First-principles data

We ran ωB97X-V on a reaction intermediate of Co(CH2CHCH2)(CO)3 + TiCl4 → CoCl(CO)3 + Ti(CH2CHCH2)Cl3 (ligand exchange, gas phase) (spin multiplicity 1, containing both the breaking and the forming bonds) and found that its Co–Ti bond length (additional bond between the reactants) is 2.92 Å, its Co–Ti Mayer BO (additional inter-reactant bond) is 0.30 and its overall charge on the first reactant's atoms by Hirshfeld (stockholder) partitioning is 0.18 e.